{"formula": "GaAl3P4", "sg": "P-43m", "case": "Bi on Ga's site, an ordered alloy", "xc": "r2SCAN with HSE06 band edges", "maximum stable charge state [e]": 2, "minimum stable charge state [e]": 0.00}